r2SCAN+rVV10 run on MgAl2Se4 [I-4] finished: cell volume per atom = 25.1 Å^3/atom
r2SCAN run on tetragonal NiPd3Te [I4/mmm, no. 139] finished: crystallographic density D_x = 10.32 g/cm3, energy of cohesion = 3.99 eV/atom, density of states at the Fermi level = 0.634 per eV per atom
r2SCAN run on orthorhombic CaIr2O5 [Pbam, no. 55] (remark: the magnetic order is undecided) finished: maximum local magnetic moment = 0.26 μB, saturation magnetisation μ_0M_s = 0.00 T, magnitude of the spin polarization at the Fermi level = 0.00 %, energy of the lowest non-ferromagnetic order relative to the ferromagnetic state = 0.0 meV per magnetic atom
r2SCAN+rVV10 run on tetragonal Li16Ba3Te11 [P4/mmm, no. 123] finished: crystallographic density D_x = 4.17 g/cm3, energy above the convex hull of competing phases = 21 meV atom⁻¹, energy of cohesion = 3.34 eV/atom